First-principles data

compound  symmetry  method  result
ScCoPdGa  F-43m  r²SCAN  average partial charge on scandium by Bader partitioning 1.55 e; average partial charge on cobalt by Bader partitioning -0.40 e; average partial charge on palladium by Bader partitioning -1.14 e; average partial charge on gallium by Bader partitioning -0.01 e
SeSnTe₂  #63  r²SCAN+rVV10  Sn 5s PDOS at E_F (states/eV/Sn atom) 0.17; Sn 5p PDOS at E_F (states/eV/Sn atom) 0.084; Te 5s PDOS at E_F (states/eV/Te atom) 0.023; Te 5p PDOS at E_F (states/eV/Te atom) 0.40; Se 4p PDOS at E_F (states/eV/Se atom) 0.31